Computed values

## a-InGaZnO4, reaction Zn-O + NH3 → Zn-NH2 + H-O of one molecule with one Zn-O bond, at one 1.97 Å bond picked as typical, with the attacked Zn bonded to 5 O, and the leaving O to 1 Ga, 1 Zn and 1 In at angles of 99° and 126° to the bond, in the product
r²SCAN+rVV10 results
remark: a learned potential made the glass; other bonds change too; the attacked bond doesn't fully break
Bader charge on the attacked Zn atom: 1.33 e
AIM charge on the departing oxygen atom: -1.29 e
q_Bader(N of the molecule): -1.38 e
partial charge (Bader) on the transferred H: 0.61 e

## a-ZnSnO3, reaction Zn-O + H2O → Zn-OH + H-O of one molecule with one Zn-O bond, at one 2 Å bond picked for a low transition state, with the attacked Zn bonded to 4 O, and the leaving O to 2 Zn and 1 Sn at angles of 97° and 125° to the bond, before the molecule comes
r²SCAN+rVV10 results
remark: a learned potential made the glass
Bader charge on the attacked Zn atom: 1.32 e
AIM charge on the departing oxygen atom: -1.28 e